{"formula": "free-standing (10-10) film of hexagonal La₂O₃, space group P-3m1, 4 cation layers thick", "case": "indexed on a 3.9 × 3.9 × 6.1 Å cell, 2×1 cell, with 2 H2O taken up on each face per 48 Å² cell", "xc": "HSE06 on r2SCAN+rVV10 geometries", "remark": "not checked against measurements", "energy relative to the bulk hexagonal (P-3m1) phase and free H2O at 0 K [meV per cation]": -24.6}